Calculated properties

With binary-encounter-Bethe (BEB) theory on Hartree-Fock orbitals with an ωB97M-V threshold, we obtain for gaseous VOF (name: fluorooxovanadium) (remark: not checked against measurements; Hartree-Fock's electronic state may differ from DFT's) a peak total electron-impact ionization cross section of 6.01 Å² and an electron energy at the peak of the ionization cross section of 101 eV.
With GGA-PBEsol, we obtain for wurtzite ZnO with Al on 8.33% of the cation sites and compensating vacancies on 4.17% of the cation sites (stress-free, one quasi-random Zn42Al4O48 cell) (remark: not checked against measurements) an electromechanical coupling kt² of 7.8 %.
Calculations on wurtzite GaN alloyed with Sr and Ti at 12.5% and 12.5% of the cation sites, respectively (zero pressure, one Ga36Sr6Ti6N48 SQS) with HSE (remark: this method missed its lab check) yield a calculated band gap (counting any defect levels) of 2.31 eV.
With RPBE-D3//r²SCAN+rVV10, we obtain for CF2 on an a-HfO2 surface with an OH density of 6.7 nm⁻² (coverage 0.84 per nm², reacted: CHF2 (with H from the surface, on Hf and O)) (remark: not checked against measurements; one small patch, and a learned potential made the glass; other products may be lower) a reactive adsorption energy from the gas (negative if exothermic) of -2.57 eV.
With RPBE//rev-vdW-DF2, we obtain for the reaction Ir(C2H5)F5* + H* → IrF5* + C2H6* on Al/Ir-terminated IrAl(110) (remark: only an estimate, as no saddle converged) an activation barrier from the separately adsorbed reactants of 1.54 eV.
With r²SCAN on r²SCAN+rVV10 geometries, we obtain for a B atom (in BCl2; bonded to 2 Cl, and to O of the surface) of the adsorbed product of the step O-H* + BCl3 → O-BCl2* + HCl on Ge(100)-(2×1) slab with one OH at the same end of every dimer in a row and one H at the opposite end (at a coverage of 0.78/nm²) (remark: the product may have lower forms; less sure, as electrons probably drifted into a level that the hole pulls down) a Bader charge of B (with the core hole, counting its charge) of 1.16 e and an adsorbate's gain of Bader electrons with the core hole (which overstates the charge transfer) of 0.64.
Calculations on the reaction Ir(acac)(CO)2(g) + 19/2 O3(g) → Ir(s) + 3 CO2(g) + 4 CO(g) + 19/2 O2(g) + 7/2 H2O(g) (acac: acetylacetonate) with ωB97M(2) with measured sublimation enthalpies (remark: the same calculation in ωB97M-V missed its lab check) yield a reaction enthalpy at 298 K of -35.25 eV.
Calculations on Mo(PF3)6(ads) → Mo(PF3)5(ads) + PF3(ads) on Mo3Si(110) with Si termination with r²SCAN+rVV10//rev-vdW-DF2 (remark: the same calculation in rev-vdW-DF2 missed its lab check) yield an activation barrier from the adsorbed reactant of 1.45 eV and an energy of the transition state relative to the gas-phase reactant of 0.80 eV.
With r²SCAN, we obtain for Mn hopping between interstitial positions in anatase TiO2 (path: the lowest for long-range travel, charge +3) (remark: not checked against measurements) a migration barrier of 0.96 eV and a migration volume (positive if pressure raises the barrier) of 1.6 Å³.
With r²SCAN+rVV10 on rescaled rev-vdW-DF2 geometries, we obtain for Ni in place of one Ir atom 0.6 Å below the Si-terminated IrSi(011) surface (axes b < a < c) (remark: the same calculation in rev-vdW-DF2 missed its lab check on pure metals) a substitution energy (Ni taken from ferromagnetic solid Ni, Ir returned to solid Ir) of 0.11 eV and a segregation energy (from the like site 3.5 Å deep, negative if this site is favored) of -0.01 eV.
With r²SCAN+rVV10, we obtain for thiophene adsorbed on Si(100)-(2×1), with one Cl on each dimer atom (molecularly adsorbed at 0.85 per nm²) a net Bader charge on the adsorbate of 0.02 e and a vacuum level shift on adsorption of -0.02 eV.
With HSE06 + transition-state theory with a kT/h prefactor, we obtain for a Si dangling bond back-bonded to three C atoms near the interface of SiO2 on the polar faces of 4H-SiC (model 3) (0.6 Å into the 4H-SiC from interface 1, the Si face, (0001), of 4H-SiC against SiO2, total charge 0, reaction: Si-H → bare Si + H in a nearby bond) (remark: one path at one site in one model; the bonds that change differ from those named; this method missed its lab check) a log10 of the zero-point-corrected forward rate per second (at 125 °C) of -41.2, a log10 of the zero-point-corrected forward rate per second (at 400 °C) of -18.9, a log10 of the zero-point-corrected reverse rate per second (at 125 °C) of 9.6 and a log10 of the zero-point-corrected reverse rate per second (at 400 °C) of 11.2.
Calculations on a pair of adjacent Te vacancies in the same atomic plane of a freestanding 2H-WTe2 monolayer with HSE (remark: such sites, shapes and spins missed their lab check) yield a net spin moment (charge +1) of 1 μB, a net spin moment (charge 0) of 0.0 μB, a net spin moment (charge -1) of 1 μB and a net spin moment (charge -2) of 0.0 μB.
With ωB97M(2)//PBE0-D3(BJ), we obtain for the gas-phase reaction TiF4(NH3) → TiF4 + NH3 (remark: not checked against measurements) a bond dissociation enthalpy at 298 K of 74.0 kJ/mol.
Calculations on Be,O-codoped wurtzite Al0.75Sc0.25N with 4.17% of the cation sites occupied by Be and 4.17% of the anion sites by O (unstressed, one Al34Sc12Be2N46O2 SQS, +P to −P along the lowest unconstrained path located, 48 f.u. switched) with HSE06 on r²SCAN+rVV10 geometries (remark: not checked against measurements) yield a switching barrier of 63.0 meV per formula unit.
Calculations on Ta-doped 2H-MoSe2 (P63/mmc) with 4.17% of Mo sites substituted (6.7×10²⁰ cm⁻³) (layered crystal in bulk form, neutral dopant superlattice, r2SCAN+rVV10 cell parameters of the undoped host, SOC excluded) with LAK on r²SCAN+rVV10 geometries (remark: not checked against measurements) yield a calculated band gap of the undoped host of 1.062 eV.